{"compound": "C18H10N4O4Zn", "space_group": "No. 2", "method": "r2SCAN+rVV10", "effective mass of holes at 8° to the b-axis [m0]": 36}
{"compound": "InTiSnCl6", "space_group": "C2", "method": "r2SCAN+U+rVV10", "number of electrons in occupied 5s states per In atom": 1.9, "indium 5s band centre (filled states only, valence band top at zero) [eV]": -2.50, "number of electrons in occupied 5p states per In atom": 0.7, "number of electrons in occupied 3d states per Ti atom": 2.4, "titanium 3d band centre (filled states only, valence band top at zero) [eV]": -2.63, "number of electrons in occupied 5s states per Sn atom": 1.9}